Task: estimate the DFT (PBEsol) result for BaGa2Si4Te12 [I422].
Answer: magnetic moment 0.00 μ_B/atom

Task: estimate the r²SCAN+rVV10 result for Cs12F16HfSiTe2 [P-3m1].
Answer: magnetic moment 0.00 μ_B/atom

Q: What does r2SCAN meta-GGA give for Sc6WN8 [Fmm2]?
A: The magnetic moment is 0.00 μ_B/atom.

Task: estimate the DFT-LDA result for Ge4In3Pt4 [R-3m].
Answer: magnetic moment 0.00 μ_B/atom

Q: What does r2SCAN meta-GGA give for MgTi3C2N2 [R-3m]?
A: The magnetic moment is 0.00 μ_B/atom.

Task: estimate the r2SCAN meta-GGA result for Au3CuTi4 [Pmma].
Answer: magnetic moment 0.00 μ_B/atom

Task: estimate the r2SCAN meta-GGA result for Al4Au4Co [Cmmm].
Answer: magnetic moment 0.00 μ_B/atom

Task: estimate the r²SCAN+rVV10 result for Al8As6S3 [Cmc21].
Answer: magnetic moment 0.00 μ_B/atom

Task: estimate the r2SCAN meta-GGA result for Hg4Ti4Zn3 [I4/mmm].
Answer: magnetic moment 0.00 μ_B/atom

Task: estimate the r2SCAN meta-GGA result for AlBr6La [P-1].
Answer: magnetic moment 0.00 μ_B/atom

Task: estimate the r2SCAN meta-GGA result for Ba5O15W4 [P-3m1] (remark: the magnetic order is undecided).
Answer: magnetic moment 0.01 μ_B/atom

Task: estimate the r2SCAN meta-GGA result for ZrTaC [C2/m].
Answer: magnetic moment 0.00 μ_B/atom

Task: estimate the r²SCANh result for As7Mg16N24Tc [P1] (remark: the magnetic order is undecided).
Answer: magnetic moment 0.04 μ_B/atom

Task: estimate the r2SCAN meta-GGA result for Au3Hf4K5O12 [C2/m].
Answer: magnetic moment 0.00 μ_B/atom

Task: estimate the r2SCAN meta-GGA result for MgSiSm [I4/mmm] (remark: 4f moments left out).
Answer: magnetic moment 0.00 μ_B/atom

Task: estimate the r²SCANh result for AcBaO32Rb31Ti7 [P1].
Answer: magnetic moment 0.00 μ_B/atom

Task: estimate the r²SCAN+rVV10 result for Se3TeW2 [P-3m1].
Answer: magnetic moment 0.00 μ_B/atom

Task: estimate the r2SCAN meta-GGA result for Be3N3Nb [P-6m2].
Answer: magnetic moment 0.00 μ_B/atom

Task: estimate the r²SCAN+rVV10 result for LiTl2In3F12 [P21/c].
Answer: magnetic moment 0.00 μ_B/atom

Task: estimate the r²SCANh result for Ca7GeO48Sr16TiW7 [P1].
Answer: magnetic moment 0.00 μ_B/atom

Task: estimate the r2SCAN meta-GGA result for CLaN4Sc3Ta [C2/m].
Answer: magnetic moment 0.00 μ_B/atom

Q: What does r2SCAN meta-GGA give for IrMo8O32Sc7 [C2/m]?
A: The magnetic moment is 0.00 μ_B/atom.

Task: estimate the r²SCAN+rVV10 result for GeSi2 [C2221].
Answer: magnetic moment 0.00 μ_B/atom

Q: What does rev-vdW-DF2 give for NNbO5 [P-1]?
A: The magnetic moment is 0.00 μ_B/atom.

Task: estimate the r2SCAN meta-GGA result for SrPb6Cu2Se2S6 [P1].
Answer: magnetic moment 0.00 μ_B/atom

Q: What does r2SCAN meta-GGA give for Al4W [Cm]?
A: The magnetic moment is 0.00 μ_B/atom.

Q: What does r2SCAN meta-GGA give for HfOs4Sc2Ta [R-3m]?
A: The magnetic moment is 0.00 μ_B/atom.

Q: What does r²SCAN+rVV10 give for Ag2KO4V [C2/c]?
A: The magnetic moment is 0.00 μ_B/atom.

Task: estimate the r2SCAN meta-GGA result for B8Pb2Sc3Ta2 [P-6m2].
Answer: magnetic moment 0.00 μ_B/atom

Task: estimate the PBE0 result for FeMn2NaO6 [Pnma].
Answer: magnetic moment 0.10 μ_B/atom

Q: What does r2SCAN meta-GGA give for Ti9V9Zn17Ga37 [Immm]?
A: The magnetic moment is 0.00 μ_B/atom.

Q: What does r2SCAN meta-GGA give for CaF4K2 [I4/mmm]?
A: The magnetic moment is 0.00 μ_B/atom.